{"formula": "In2S2Te", "sg": "Immm", "xc": "r²SCAN", "enthalpy of formation [eV/atom]": -0.5}
{"formula": "CuGe2As3", "sg": "Imm2", "xc": "PBEsol", "enthalpy of formation [eV/atom]": 0.0}
{"formula": "Mn2Co4SiGe", "sg": "P4/mmm", "xc": "SevenNet-0 (machine-learned potential)", "enthalpy of formation [eV/atom]": -0.4}
{"formula": "Au5AgP", "sg": "P4/mmm", "xc": "r²SCAN", "enthalpy of formation [eV/atom]": 0.1}
{"formula": "Hg5Zn2Se3Te4", "sg": "R3m", "xc": "PET-OMAD-S (machine-learned potential)", "enthalpy of formation [eV/atom]": -0.2}
{"formula": "Fe2AlB2", "sg": "Cmmm", "xc": "HSE06", "remark": "doubtful: it includes the strain energy of another functional's geometry", "enthalpy of formation [eV/atom]": -0.1}
{"formula": "Ti3WN6", "sg": "Cmc21", "xc": "PBEsol", "enthalpy of formation [eV/atom]": -1.1}
{"formula": "Sr3Bi2Te6", "sg": "R-3m", "xc": "rev-vdW-DF2", "enthalpy of formation [eV/atom]": -1.0}